ZnSnSbP [Cc]
functional: DFT-LDA
maximum phonon frequency at Γ (simulation cell): 343.5 cm-1
E_mix (ref. ZnSnP₂ and ZnSnSb₂, both I4̄2d): 21.45 meV atom⁻¹